Compound, Symmetry, System, Method, Remark, Formation energy E_f [eV]
La8Ge5As, I-4, "neutral La vacancy (site 1 of 2), 28-atom cell, from the pure elements", r²SCAN+SOC, doubtful: it includes the strain energy of another functional's geometry, 2.76
titanium tantalum oxide (TiTa3O6), R-3, "neutral Ta self-interstitial, 40-atom cell, from the pure elements", HSE06, doubtful: it includes the strain energy of another functional's geometry, 3.34
V2NiCu intermetallic, P4/mmm, "neutral vanadium on the Ni site, 36-atom cell, from the pure elements", PBEsol, -, 1.11
Hf2TiS5Se, -, "neutral S vacancy (site 3 of 5) in a sheet, 27-atom cell, from the pure elements", r²SCAN+D3(BJ)-ATM, doubtful, 3.23
ScPdSn, P-62c, "neutral Pd vacancy (10-fold site), 36-atom cell, from the pure elements", r2SCAN, doubtful, 2.22
NiCu5In2 intermetallic, P4/mmm, "neutral In vacancy (next to 12 Cu), 32-atom cell, from the pure elements", PBEsol, -, 1.56
titanium zinc arsenide (Ti6ZnAs2), P31m, "neutral As vacancy, 54-atom cell, from the pure elements", WC, doubtful: it includes the strain energy of another functional's geometry, 4.52
IrGeSe, P-1, "neutral Ge on the Ir site, 36-atom cell, from the pure elements", PBEsol, -, 2.60